Calculated properties

- α-cristobalite SiO2 cut along the (101) plane and hydroxylated to 4.9 Q³ Si–OH groups per nm², etch step (*NH)2(*O)SiF + HCl(g) → (*NH)2SiClF + *OH (HCl breaking the Si-O back bond; NH in place of two of the site's O neighbours), 1.63 nm² supercell: RPBE//r2SCAN+rVV10 (remark: not checked against measurements) energy of adsorption before reaction (negative = favourable) -0.17 eV, E_rxn (product minus isolated reactants) 0.80 eV, ΔE_rxn (separated reactants → product, best site found) 0.78 eV
- clean W(110), ordered monolayer of the thiol C8H18S (R-SH → RS* + ½ H2, R = octyl): r2SCAN+rVV10 on rev-vdW-DF2 geometries (remark: this kind of calculation missed its lab check) surface density that minimises the energy per adsorbed molecule (3.54, 4.04 and 4.72 compared) 3.54 molecules/nm²
- the aqueous equilibrium [Cu(H2O)4]⁺ + C2H7NO ⇌ [Cu(C2H7NO)(H2O)]⁺ + 3 H2O, ligand, in any protonation state: ethanolamine: r2SCAN-D4/SMD//B3LYP-D4 with 12 explicit outer waters (remark: the same calculation in ωB97M-V/SMD missed its lab check; the method's mean absolute error on like measurements is 1.9 log units) log10 K_assoc at T = 25 °C 4.4
- gas-phase dissociative ionization e⁻ + AlMe2Et → AlMeEt + CH3⁺ + 2 e⁻: B2GP-PLYP-D3(BJ)//ωB97X-D3(BJ) (remark: not checked against measurements) E_th (thermochemical, 0 K) 13.20 eV
- chlorinated (-111) surface of monoclinic HfO2, with 2.3 terminal and 6.9 bridging Cl per nm², etch step *HfCl2 + *O + HF(g) + H2O(g) → *HfCl2-F + *O-H + H2O(g) (HF splitting its H-F bond over HfCl2 and O, with H2O as the proton's relay), at a site where one Hf atom starts bonded to O at 1.98, O at 2.03, O at 2.06, O at 2.17, O at 2.31, Cl at 2.42, Cl at 2.73 Å, 1.31 nm² cell: ωB97M-V//r2SCAN+rVV10 (remark: not checked against measurements; a barrierless path may exist; a better way to the gas may need less; a higher saddle may lie on the way; includes the strain of a crowded layer) overall barrier including desorption (largest rise from any state to a later one) 1.86 eV
- cadmium-doped Hf0.5Zr0.5O2 in the polar Pca2_1 phase, Cd on 9.38% of cation sites with compensating V_O on 4.69% of O sites, cell and ions relaxed to zero stress, single Zr15Hf14Cd3O61 SQS cell, single-domain state, 1 along the long axis, 3 along P measured from the fluorite phase: HSE06 (remark: not checked against measurements; the polar phase is strongly distorted; a more distorted form of the stress-free polar phase is lower) C11 290 GPa, C22 380 GPa, C33 382 GPa, C23 126 GPa, C13 100 GPa, C12 117 GPa
- fragmentation of adsorbed Si3H8 into SiH3SiH2 and SiH3 adspecies on Si-terminated CoSi2(111): rev-vdW-DF2 (remark: this method missed its lab check; an adsorbed state has a lower form, perhaps behind a barrier) activation barrier relative to the adsorbed reactant 0.76 eV
- Al at the Σ9 (221)[1-10] symmetric tilt boundary in face-centred cubic Rh, replacing Rh, 2.31 solute atoms per nm²: r2SCAN nearest-neighbour Al–Rh spacing (minimum) 2.62 Å, Bader charge of the Al solute 2.13 e, solute-induced expansion normal to the boundary (relative to the clean boundary) -0.01 Å
- clean Ru(0001), one impact of a neutral 25 eV F atom, impact along the surface normal, target point offset 0.1 Å from the highest Ru, initial lateral distances 0.10 Å to top Ru and 1.48 Å to subsurface Ru (2.0 Å deep), substrate temperature 0 K, depths referenced to the highest host atom, positive inward: r2SCAN molecular dynamics (remark: one trajectory, not a mean) projectile depth after 25.4 fs -2.44 Å
- hydroxylated monoclinic ZrO2(-111) with 4.5 bridging OH nm⁻², reaction C4H12NOSi* + H2 → C4H13NOSi + H* at a full inhibitor layer of bis(dimethylamino)dimethylsilane (bound by SiMe2(NMe2)2 + H* → SiC4H12N* + C2H7N; 2.3 per nm²), 1.33 nm² surface unit cell: optB88-vdW//r2SCAN+rVV10 (remark: r2SCAN+rVV10 missed its lab check on layers' densities and losses; other bonds change too) overall reaction energy, separated reactants to separated products 2.92 eV, energy of desorption of the volatile product 1.42 eV
- amorphous Si3N4 with 4.3 NH2 and 4.3 NH per nm², reaction Ru(chd)(CO)3 → RuC9H8O3(NH2)* (in which the surface's Si-N bond parts, with what it took from the surface in brackets; Ru(chd)(CO)3 = tricarbonyl(1,3-cyclohexadiene)ruthenium) at a full inhibitor layer of butanal (bound by butanal → C4H8O*; 0.9 per nm²), 1.16 nm² cell, gas at 10 Pa: transition-state theory on ωB97M-V//r2SCAN+rVV10 (remark: not checked against measurements; its edge-sharing tetrahedra may be unusually reactive; one patch of a glass that a learned potential made; the slab has a lower form; with estimated vibrations) log10(k/s⁻¹) from the adsorbed state at 250 °C -4.1
- gamma-Nb4N3, r²SCAN geometry: r2SCAN + Boltzmann transport with a constant mean free path (remark: not checked against measurements) Δρ_⊥/ρ_0 (orbital, averaged over three axes, Bλ = 100 T·nm) 0.85 %, Δρ_⊥/ρ_0 (orbital, averaged over three axes, Bλ = 1000 T·nm) 26 %, ordinary (orbital) longitudinal magnetoresistance averaged over three axes at a field–mean-free-path product of 100 T nm 0.25 %, ordinary (orbital) longitudinal magnetoresistance averaged over three axes at a field–mean-free-path product of 1000 T nm 5.4 %
- H_i close to the Si(110)–SiO2 boundary, 2.2 Å into the Si from interface 1, bonded to 2 Si at charge +1, bonded to 1 Si at charge -1: HSE06 (remark: one site in one model; shallow levels aren't counted) stable defect charge at E_F − E_V = 0, with E_V that of Si 1 e, thermodynamically stable charge state for E_F at the Si CBM -1 e
- Ru substituting for Al at the coincidence interface of RuAl(110) with Ta-terminated WC-type TaN(0001), one antisite atom per 1.51 nm², matched at 6:10 surface cells, rotated by 24.7°, TaN strained by 1.6% and -0.5%: r2SCAN (remark: this method missed its lab check; an idealized interface, with no sites tried inside the TaN; the host has moments that may be an artifact; may not be fully relaxed; the conductor would break within itself first) per-antisite change in the ideal work of separation (Rice–Wang), RuAl fracture surface, negative if embrittling 0.58 eV, change in W_sep per unit area, antisite on the RuAl side after fracture 0.06 J m-2
- gas-phase dissociation ZnMe(OH)⁺ → ZnMe⁺ + OH: ωB97M-V//ωB97X-D3(BJ) (remark: not checked against measurements) 0 K dissociation energy 1.47 eV
- single interstitial Na atom in a-LaAlO3, net charge +1, Fermi energy at midgap, cell average over ground-state sites: r2SCAN (remark: not checked against measurements; a learned potential made the glass) solution energy relative to bulk Na -1.03 eV, formation energy with μ_Na set to the energy of an isolated Na atom -2.11 eV
- a-InGaZnO4 at a low density of 4.75 g/cm³, In atom (bonded to 4 O and 1 H; to 5 O without the defect; 1.99 Å from the defect) at an O vacancy holding one H (charge +1; as H on metal; the missing O was bonded to 2 In and 1 Ga; nearest metals Ga at 1.9 Å, In at 2.1 Å, In at 2.5 Å, Ga at 3.3 Å and In at 3.7 Å): r2SCAN (remark: not checked against measurements; a learned potential made the glass; without the cell's charged background, about 0.2 eV higher per unit of positive charge; with the core hole its sign may differ) initial-state ΔBE(In 1s) vs. the In mean in the defect-free film 1.29 eV, In 1s binding energy shift in the initial-state approximation, relative to the same atom without the defect 0.79 eV
- H-terminated Si(110) (apart from the reaction site), band of the Si-H stretch of SiH bonded to three Si (3 modes per cell) at the reacting site after the step SiH2Cl2(g) → SiHCl2* + H* (at two bonded surface atoms (bare Si and bare Si)), 1.3 nm² supercell: rev-vdW-DF2 (remark: the product may have lower forms) mean length of the bonds involved in the stretch 1.505 Å
- interstitial molecular O2 in amorphous In-Ga-Zn-O with In:Ga:Zn of 2:1:1, averaged over void-adjacent sites: HISS (remark: a learned potential made the glass; not checked against measurements, and a related check on crystals missed) effective correlation energy U_eff 0.19 eV
- zinc-blende Si0.5Ge0.5 in No. 216, point defect Si_{i}, ordered compound, not a random alloy, M_tot(q = +1) = 1 μB, M_tot(q = 0) = 0 μB: DD-r2SCAN + one-dimensional multiphonon theory with HSE06 coupling (remark: one charge is never the lowest (negative U); one vibration describes it poorly; the carrier changes its orbital on the way; such values missed their lab check badly, and real capture can be far faster) σ_p (direct multiphonon, 300 K, q = 0) 6.2e-15 cm²
- V_O defect in the interface region of a-HfO2 on a-InGa3Zn2O8, 5.5 Å into the amorphous HfO2 from interface 2, total charge 0, reaction: the O vacancy + H2 → 2 H on its cations: HISS (remark: one path at one site in one model; the start was held apart, and is no minimum; the H2 is bound to the site; may include a change elsewhere in the stack; the path dips below its start; not checked against measurements) ΔE = E_final − E_initial -2.45 eV
- unimolecular decomposition of ZrFCl2(g) to ZrFCl(g) and Cl(g): r2SCAN-D4//ωB97X-D3(BJ) (remark: not checked against measurements) bond dissociation energy (BDE) at 0 K 5.36 eV
- the first transition state in the aqueous cleavage of the Si-O bond of SiF-O at a corner of the cube Si8O12, whose other corners bear H (a cluster model of SiO2) by water, 3 further explicit waters, in pure water, associative path; at this point: Si-O forms: ωB97M-V/SMD//B3LYP-D4 Wiberg bond index (WBI) for the Si-O bond to the departing group 0.70, q_IAO(central Si) 1.97 e, IAO atomic charge on the departing O atom -1.01 e, Wiberg index of the developing Si···O bond 0.24
- RuAl (CsCl prototype), Σ5 (310)[001] symmetric tilt GB, Zn on Ru site, 0.84 nm² per solute atom: r2SCAN (remark: not checked against measurements) change in ideal work of separation per segregant atom, Rice-Wang thermodynamic model, segregant at its most favourable site on either fracture surface (negative if embrittling) -1.21 eV, ΔW_sep per unit area with the solute on its preferred fracture surface, at the most stable site -0.23 J m-2, E_seg^FS (substitutional in bulk RuAl → lowest-energy site on either fracture surface, negative = bound) -1.73 eV